Simulation summary

- MoCrB4 [R3m]: linear response in r2SCAN r2SCAN electron-phonon coupling strength 0.33
- TiHS [P-6m2]: linear response in r2SCAN r2SCAN electron-phonon coupling strength 0.80
- thiospinel nickel cobalt sulfide: linear response in r2SCAN r2SCAN electron-phonon coupling strength 0.34
- Mo3C2 [R-3c]: linear response in r2SCAN r2SCAN electron-phonon coupling strength 1.76
- MoB [I41/amd]: linear response in r2SCAN r2SCAN electron-phonon coupling strength 0.40
- Ta2NbC3 [Immm]: linear response in r2SCAN r2SCAN electron-phonon coupling strength 0.89
- Sc6CdGaC2 [Fm-3m]: linear response in r2SCAN r2SCAN electron-phonon coupling strength 0.37
- beta-divanadium nitride: linear response in r2SCAN r2SCAN electron-phonon coupling strength 0.45
- ScTi2N [Cmmm]: linear response in r2SCAN r2SCAN electron-phonon coupling strength 0.40
- NbV2C [Cmcm]: linear response in r2SCAN r2SCAN electron-phonon coupling strength 0.24